Task: estimate the r2SCAN-D4/SMD//B3LYP-D4 with no outer waters result for the reaction [WO2F4]²⁻ + HF ⇌ [WOF5(OH)]²⁻ in aqueous solution (remark: not checked against measurements, and ωB97M-V/SMD's mean absolute error on binding constants is 8.1 log units).
Answer: base-10 logarithm of the equilibrium constant at 25 °C -4.7

Q: What does PBE0-D3(BJ)/SMD//B3LYP-D4 with 12 explicit outer waters give for the aqueous equilibrium [SnF(OH)5]²⁻ + HF ⇌ [SnF2(OH)4]²⁻ + H2O (remark: not checked against measurements, and ωB97M-V/SMD's mean absolute error on binding constants is 1.8 log units)?
A: The base-10 logarithm of the equilibrium constant at 25 °C is 5.4.